Calculated properties

crystal & space group & case & functional & remark & result \\
\hline
bare, unpassivated (10$\bar{1}$0) AlN & - & C atom (in C5H16NSi2; bonded to 3 H and Si; one of 5 alike) of reacted SiMe3(NHSiMe3) (split into C5H16NSi2 (on Al and N) and CH3 (on Al)), at a coverage of 0.59/nm² & PBEsol ΔSCF on r2SCAN+rVV10 geometries & not checked against measurements; other products may be lower & core-level C 1s binding-energy shift (relative to C bonded to 3 H and Si in gaseous SiMe3(NHSiMe3)) -0.46 eV \\
indium aluminum phosphide (InAl$_{3}$P$_{4}$) & P$\bar{4}$3m & interstitial Au (Au$_\text{i}$), alloy with an ordered atomic arrangement & DD-RSH-CAM & a lower state may be missing; spin-orbit coupling matters here, and is left out; less sure for a partly filled d or f shell; this method missed its lab check & E(0/+1) - E$_{VBM}$ 1.87 eV; E$_{CBM}$ - E(0/+1) 0.68 eV; E(-1/0) - E$_{VBM}$ 2.16 eV; E$_{CBM}$ - E(-1/0) 0.38 eV \\
gaseous AsH(NEtMe)2 & - & name: bis(ethylmethylamino)arsine & ωB97M-V//ωB97X-D3(BJ) & - & N 2p weight in the hole orbital created by vertical ionization 78 %; H 1s weight in the hole orbital created by vertical ionization 13 %; C 2p weight in the hole orbital created by vertical ionization 6 %; rms radius of the orbital vacated by ionization without geometry relaxation 2.2 Å \\
Os & P6$_{3}$/mmc & vacancy-mediated migration of Zn, substitutional on the Os site, paired with V_Os & DFT (r2SCAN) & - & Q$_{B}$(Zn, TS) from Bader charge analysis 0.41 e; magnetic moment of Zn at the transition state 0 μB; transition-state relaxation volume -1.2 Å^3; shortest Zn-Os interatomic distance at the saddle point 2.61 Å \\
gaseous SnMe2(NH2)2 & - & name: diamidodimethyltin & binary-encounter-Bethe (BEB) theory on Hartree-Fock orbitals with an ωB97M-V threshold & this method missed its lab check & σ$_{max}$ (total electron-impact ionization) 14.9 Å² \\
clean Co(0001) & - & surface Co atom (bonded to 9 Co, and to C and O of the adsorbate; level with the adsorbate-free surface's top heavy atom) beside intact adsorbed CF3COOH, at a coverage of 1.19/nm² & r2SCAN ΔSCF on r2SCAN+rVV10 geometries & its lab check passed, but had no case like this; its calibration, in a metal, may not carry over; about the mean of a spin-split line & Co 2p3/2 core-level binding energy relative to E$_{F}$ (calibrated against one experimental peak) 778.45 eV \\
monoclinic HfO$_{2}$ & P2$_{1}$/c & Sc–W complex (Sc$_\text{Hf}$–W$_\text{Hf}$), ground-state structure at each charge state q & DD-r2SCAN & not checked against measurements & relaxation volume in charge state -1 with the Fermi level at the valence band maximum -1.1 Å^3; relaxation volume for q = -1, E$_{F}$ at the CBM -2.3 Å^3 \\
amorphous InGaZnO_x (In/Ga/Zn molar ratio 5/1/3) & - & O atom (bonded to 3 In; 3.47 Å from the defect) at an O vacancy holding one H (charge -1; as H on metal; the missing O was bonded to 3 In and 1 Zn; nearest metals In at 1.6 Å, In at 2.0 Å, Zn at 2.1 Å, In at 2.7 Å and In at 3.4 Å) & DFT (r2SCAN) & such values missed their lab check; a learned potential made the glass; it may ionize in a larger cell; metals trap two of the electrons, and in HSE06 such forms are almost never as stable as charge +1 & ¹⁷O QCC (C_Q) 4.88 MHz; EFG asymmetry parameter η 0.48 \\